First-principles data

At the DFT-r2SCAN level, intermetallic Au3Ag4(010) in Immm (8.2 Å thin film) shows a DOS near EF (about ±0.2 eV) of 0.285 states/eV per atom. At the DFT (LDA) level, the (100) surface of Na2ZnSiSe4 in I-4 (16.6 Å film) (remark: doubtful: it includes the strain energy of another functional's geometry) shows a specific surface energy of 0.39 J m⁻². At the SG4 level, intermetallic Rh2NiGa3(101) in P4/mmm (11.3 Å thin film) (remark: doubtful: it includes the strain energy of another functional's geometry) shows a specific surface energy of 2.12 J m⁻². At the DFT-PBEsol level, Sr2Ca2Mg2P2BiSb in Cm shows a mean atomic volume of 28.2 Å³/atom. At the DFT-PBEsol level, a neutral K self-interstitial (K_i) in cesium potassium gold antimonide (CsK3Au2Sb2) in Pm (relative to the pure elements, supercell of 32 atoms) (remark: doubtful) shows an E_f of 1.11 eV. At the HISS level, Cu2Ge3O8(110) in C2/m (9.7 Å thin film) (remark: not the ground state; doubtful: it includes the strain energy of another functional's geometry) shows a specific surface energy of 1.13 J m⁻². At the MACE-MPA-0 (machine-learned potential) level, the (110) surface of Si2C in I41/amd (4.6 Å film) shows a specific surface energy of 2.01 J m⁻². At the r2SCAN+SOC level, intermetallic BaCu2Ga5(010) in Immm (10.6 Å thin film) (remark: doubtful: it includes the strain energy of another functional's geometry) shows a specific surface energy of 0.92 J m⁻². According to r2SCAN+D4, Sb substituting for Te in Hg2SeTe in I-42d (1 in 8) (remark: doubtful: it includes the strain energy of another functional's geometry) has a ΔE_sub of 1.00 eV. According to DFT-HSE06, lithium radium tin selenide (Li2RaSnSe4) in I-42m has an orientationally averaged effective hole mass (harmonic average) of 0.787 mₑ. According to PET-OMat-S (machine-learned potential), Y substituting for Ba in Ba2LaRuO6 in R-3 (1 in 6) (remark: not the ground state) has a ΔE_sub of -1.25 eV. According to rVV10, a Te-on-Zr substitution (TeZr) in zirconium sulfide (ZrS3) in P21/m (1/8 substitution) has a ΔE_sub of 5.92 eV. According to DFT-PBEsol, the (100) face of titanium aluminum nitride (TiAlN) in I-4m2 (8.3 Å thin film) has an E_vac − EF of 3.45 eV. According to rVV10, iron nickel telluride (Fe2NiTe2) in Ibam has a mean atomic volume of 19.9 Å³/atom. According to DFT (LDA), the (10-11) face of scandium cobalt germanide (ScCo6Ge6) in P6/mmm (7.5 Å thin film) has a DOS near EF (about ±0.2 eV) of 0.837 states/eV per atom. At the rev-vdW-DF2 level, Bi substituting for Ge (5-fold site) in La3Pd4Ge4 in C2/m (1 in 12) (remark: doubtful: it includes the strain energy of another functional's geometry) shows a ΔE_sub of 0.94 eV.